Calculated properties

Task: estimate the DFT (r2SCAN) result for HfZrZn₂Al (Amm2).
Answer: quadrupole coupling size (Zr) 30.8 MHz, highest NQR line (Zr) 9.21 MHz, field gradient Vzz (Al) -1.89 ×10²¹ V/m², field gradient's asymmetry (Al) 0.92, quadrupole coupling size (Al) 6.68 MHz and highest NQR line (Al) 1.79 MHz